Computed values

crystal, symmetry, system, method, remark, specific surface energy [J/m²]
monoclinic Hf2Zr2Nb3N7(1 0 0) surface, C2/m, 9.9 Å thick film, PBEsol, -, 2.20
cubic Sr2NF (strontium nitride fluoride), Fd-3m, "(0 0 1) surface plane, 7.9 Å thick film", PBEsol, -, 0.52
InBP2, R3m, "(11-20) surface, 3.6 Å film", PET-MAD-S 1.6 (machine-learned potential), -, 0.18
PbSn2Te3, Immm, "(100) surface, 11.2 Å film", HSEsol+SOC, doubtful: it includes the strain energy of another functional's geometry, 0.40